DFT results

formula  symmetry  functional  heat of formation [eV per atom]
NiMn₃  No. 115  DFT (r2SCAN)  -0.12